DFT results

1. Fe2LuSi2 (space group I4/mmm): PBEsol calculated band gap Eg 0.00 eV
2. CsGeBrI2 (space group Cm): PBE (remark: without LO-TO splitting) highest optical phonon frequency at Γ 181 cm-1
3. chalcopyrite CuInSe2 (space group I-42d): PBEsol formation energy from the elements -0.41 eV/atom; vs lab value: formation enthalpy = -200 kJ/mol
4. Ge2SbAlS5, sheet, -0.8% biaxial strain in its plane: PBE (remark: doubtful) E_vac − E_CBM 4.11 eV
5. TaSbO5 (space group Pm): PET-OMat-S (machine-learned potential) lowest zone-centre optic mode frequency (negative when imaginary) 59.16 cm-1
6. ordered InCl0.5I0.5 (space group Amm2), -0.75% axial strain in the [010] direction: rev-vdW-DF2 cell volume per atom 33.7 Å^3/atom
7. magnesium metagermanate (space group R32): MACE-MPA-0+D3(BJ) (machine-learned potential) polycrystalline shear modulus in the Voigt-Reuss-Hill approximation 98.56 GPa, Young's modulus (Voigt–Reuss–Hill average) 248.5 GPa, single-crystal elastic constant C11 306.2 GPa, single-crystal elastic constant C12 121.1 GPa, single-crystal elastic constant C13 93.40 GPa, single-crystal elastic constant C33 328.3 GPa
8. SnGaGe2 (space group Pmm2): LDA calculated band gap Eg 0.00 eV